the step in which adsorbed AlH(CH$_3$)$_2$Cl and adsorbed Ti(CH$_3$)Cl$_2$ react to give adsorbed Ti(CH$_3$)$_2$Cl$_2$ and adsorbed AlH(CH$_3$)Cl on Al-terminated Al$_3$Ti(110) was studied in harmonic transition-state theory on RPBE//rev-vdW-DF2, where its common logarithm of the rate constant of the forward reaction in s⁻¹ per site, at 200 °C and unit coverages equals 4.4, its common logarithm of the rate constant of the forward reaction in s⁻¹ per site, at 300 °C and unit coverages equals 5.8, its common logarithm of the rate constant of the forward reaction in s⁻¹ per site, at 400 °C and unit coverages equals 6.8 and its log10 of the reverse rate constant in s⁻¹ at 300 °C, per site at unit coverages equals 3.2. Within harmonic transition-state theory on RPBE//rev-vdW-DF2, the reaction dmap* + N2H4* → Hdmap* + NH2NH* on Ni(111) (Hdmap: 1-dimethylamino-2-propanol, dmap: 1-dimethylamino-2-propoxide) (remark: the saddle is only one stage's, and another may be higher; DFT didn't follow the whole path) is found to have a common logarithm of the rate constant of the forward reaction in s⁻¹ per site, at 200 °C and unit coverages of 6.6, a common logarithm of the rate constant of the forward reaction in s⁻¹ per site, at 300 °C and unit coverages of 7.8, a common logarithm of the rate constant of the forward reaction in s⁻¹ per site, at 400 °C and unit coverages of 8.5 and a log10 of the reverse rate constant in s⁻¹ at 300 °C, per site at unit coverages of 7.3. Within harmonic transition-state theory on RPBE//rev-vdW-DF2, the reaction Rh(cod)(Cp)* + O* → Rh(cyclo[CCHCHCHCH])(cod)* + OH* on Rh(111) precovered with 7.6 O per nm² (1.57 nm² cell, cod: 1,5-cyclooctadiene) (remark: the layer rearranges into a higher form than its reference, and a lower one may exist; the search may have missed a lower arrangement of the layer; may be too fast, as any rise to the separated fragments isn't counted) is found to have a common logarithm of the rate constant of the forward reaction in s⁻¹ per site, at 200 °C and unit coverages of 5.1, a common logarithm of the rate constant of the forward reaction in s⁻¹ per site, at 300 °C and unit coverages of 6.4 and a common logarithm of the rate constant of the forward reaction in s⁻¹ per site, at 400 °C and unit coverages of 7.4. Within harmonic transition-state theory on rev-vdW-DF2, Pt(CH$_2$CHCH$_2$)(CH$_2$CHCH)(ads) → Pt(CH$_2$CHCH$_2$)(ads) + CH$_2$CHCH(ads) on PtSi(011) with Si termination, axes b < a < c (remark: this method missed its lab check on barriers; the barrier may be far too high, as the path may not begin at the reactant's lowest pose; DFT didn't follow the whole path) is found to have a log10 of the forward rate constant in s⁻¹ at 200 °C of 4.1, a log10 of the forward rate constant in s⁻¹ at 300 °C of 5.7, a log10 of the forward rate constant in s⁻¹ at 400 °C of 6.8 and a log10 of the reverse rate constant in s⁻¹ at 300 °C, per site at unit coverages of 2.6. Within harmonic transition-state theory on RPBE//rev-vdW-DF2, the bond scission of adsorbed CCHCHCHC that gives CCHCHCC* and H* on copper (111) (remark: a much lower path may exist) is found to have a log10 of the forward rate constant in s⁻¹ at 200 °C of -5.1, a log10 of the forward rate constant in s⁻¹ at 300 °C of -1.8, a log10 of the forward rate constant in s⁻¹ at 400 °C of 0.5 and a log10 of the reverse rate constant in s⁻¹ at 300 °C, per site at unit coverages of 3.1. the formation of Mo(NH$_3$)* and (CH$_3$)$_3$CN* from Mo((CH$_3$)$_3$CN)(NH$_3$)* on the Mo/N-terminated (001) facet of β-phase Mo$_2$N was studied in harmonic transition-state theory on r²SCAN+rVV10//rev-vdW-DF2 (remark: the same calculation in rev-vdW-DF2 missed its lab check on barriers; the program warned about an electronic state; the barrier may be too low, as DFT didn't follow the whole path), where its log10 of the forward rate constant in s⁻¹ at 200 °C equals 2.7, its log10 of the forward rate constant in s⁻¹ at 300 °C equals 4.7, its log10 of the forward rate constant in s⁻¹ at 400 °C equals 6.1 and its log10 of the reverse rate constant in s⁻¹ at 300 °C, per site at unit coverages equals 6.3. Within harmonic transition-state theory on optB88-vdW//rev-vdW-DF2, the reaction CoCp(CO)* → Co(Cp)* + CO* on Si-terminated CoSi2(111) (remark: the same calculation in rev-vdW-DF2 missed its lab check on barriers) is found to have a log10 of the forward rate constant in s⁻¹ at 200 °C of 8.2, a log10 of the forward rate constant in s⁻¹ at 300 °C of 9.1, a log10 of the forward rate constant in s⁻¹ at 400 °C of 9.8 and a log10 of the reverse rate constant in s⁻¹ at 300 °C, per site at unit coverages of 1.4. Within harmonic transition-state theory on r²SCAN+rVV10//rev-vdW-DF2, the reaction Ir(acac)(CO)2* + H* → Ir(CO)2* + Hacac* on Ir(211) (Hacac: acetylacetone (enol), acac: acetylacetonate) (remark: the same calculation in rev-vdW-DF2 missed its lab check on barriers) is found to have a common logarithm of the rate constant of the forward reaction in s⁻¹ per site, at 200 °C and unit coverages of -9.3, a common logarithm of the rate constant of the forward reaction in s⁻¹ per site, at 300 °C and unit coverages of -5.3, a common logarithm of the rate constant of the forward reaction in s⁻¹ per site, at 400 °C and unit coverages of -2.5 and a log10 of the reverse rate constant in s⁻¹ at 300 °C, per site at unit coverages of -3.9.